Simulation summary

When Ti₄MoC₄ (No. 87) is calculated with MACE-MPA-0 (machine-learned potential), the B_0 is 252 GPa.
When Cd₃Hg₂S₂Te₃ (No. 8) is calculated with Stillinger-Weber (force field), the B_0 is 50 GPa.
We ran SevenNet-0 (machine-learned potential) on KIBr₂ (No. 166) and found that its B_0 is 5 GPa.
We ran rVV10 on tungsten triselenide (WSe₃) (No. 63) and found that its B_0 is 34 GPa.
We ran PBEsol on V6CrMo4In (Imm2) and found that its B_0 is 219 GPa.
When Cu2SiTe3 (Cm) is calculated with r²SCAN, the B_0 is 58 GPa.
We ran r²SCAN on CrMnCoSi (F-43m) (remark: doubtful) and found that its B_0 is 186 GPa.
When Y₄Sn₃Si₅ (No. 5) is calculated with PBEsol, the B_0 is 73 GPa.
We ran PBEsol on Sr₃Cd₂P₄ (No. 12) and found that its B_0 is 55 GPa.
When Co11Pb3Si2 (P4/mmm) is calculated with PBEsol, the B_0 is 176 GPa.
We ran SevenNet-l3i5 (machine-learned potential) on SnGe₄ (No. 88) and found that its B_0 is 55 GPa.
We ran PBEsol on Ti₄Pt₅Zn (No. 123) and found that its B_0 is 215 GPa.
We ran r²SCAN on Hf2AgPdCu2 (I4/mmm) and found that its B_0 is 152 GPa.
When LiGe₂As₃ (No. 44) is calculated with PBEsol, the B_0 is 47 GPa.
We ran SevenNet-0 (machine-learned potential) on Y₂Co₃RhB₄C₂ (No. 21) and found that its B_0 is 198 GPa.
When Al4SnGeTe2 (I-4) is calculated with r²SCAN, the B_0 is 51 GPa.